r2SCAN+rVV10 predicts that Sr₄BiNTe (space group I4mm) has an average Bader charge of Sr of 1.39 e, an average Bader charge of Bi of -2.02 e, an average Bader charge of N of -2.01 e and an average Bader charge of Te of -1.54 e.

r2SCAN+rVV10 gives Li₂Cu₂HfTe₄ (space group C2/m) a calculated Eg^SOC of 0.00 eV.

r²SCAN predicts that VWB₂ (space group Amm2) has an atomic volume of 10 Å^3/atom.

r²SCAN predicts that YSc₂ZrO (space group P4/mmm) has a plasma energy ħω_p of 2.37 eV, a root-mean-square Fermi velocity of 2.28 ×10⁵ m/s, a product of resistivity and mean free path of 21.9 ×10⁻¹⁶ Ω m², a minimum unscreened plasma frequency of 2.36 eV, a maximum plasma energy ħω_p of 2.39 eV and a resistivity–mean free path product along the best axis of 21.0 ×10⁻¹⁶ Ω m².

r²SCAN gives Fe₄RhPd₄ (space group I4/mmm) a plasma energy ħω_p of 5.54 eV, a root-mean-square Fermi velocity of 5.97 ×10⁵ m/s, a product of resistivity and mean free path of 12.8 ×10⁻¹⁶ Ω m², a minimum unscreened plasma frequency of 5.28 eV, a maximum plasma energy ħω_p of 5.67 eV and a resistivity–mean free path product along the best axis of 12.6 ×10⁻¹⁶ Ω m².

r²SCAN predicts that Ba₂ZnSn₃ (space group Pmm2) has an orbital-resolved DOS at EF for Ba 5d (eV⁻¹ per Ba atom) of 0.61, an orbital-resolved DOS at EF for Zn 3d (eV⁻¹ per Zn atom) of 0.007, an orbital-resolved DOS at EF for Sn 5s (eV⁻¹ per Sn atom) of 0.063 and an orbital-resolved DOS at EF for Sn 5p (eV⁻¹ per Sn atom) of 0.27.

r2SCAN+rVV10 gives Pa₂SnS₆ (space group C2/c) a density-of-states mass of conduction electrons of 10 m₀, an effective density of states for electrons at T = 300 K of 7.9e+20 cm⁻³, an energy difference between the first and second conduction bands of 0.00 eV, an effective hole mass of 1.4 m₀, a valence-band density-of-states effective mass of 2.2 m₀ and an effective valence band density of states (300 K) of 8.1e+19 cm⁻³.

r2SCAN+rVV10 predicts that BaIBr (space group Pnma) has an electron band mass of 0.54 m₀.

r2SCAN+U+rVV10 predicts that UVCl₆ (space group C2/m) has an atomic volume of 26 Å^3/atom.

r2SCAN+rVV10 predicts that Tl2PtI4Br2 (space group C2/m) has a ⟨V_Bader⟩(Tl) of 31.6 Å3, a ⟨V_Bader⟩(Pt) of 17.5 Å3, a ⟨V_Bader⟩(I) of 39.6 Å3 and a ⟨V_Bader⟩(Br) of 32.2 Å3.

r²SCAN predicts that Sr₆ZnOs₂O₁₂ (space group C2/m) has a hole effective mass along [010] of 0.85 m₀ and a hole effective mass at 2° from the a axis of 11 m₀.

r2SCAN+rVV10 gives C19H18FNO (space group P21) a dNN(H–N) of 1.01 Å, a dNN(C–H) of 1.08 Å, a dNN(C–O) of 1.23 Å, a C–C nearest-neighbor distance of 1.34 Å and a dNN(C–F) of 1.44 Å.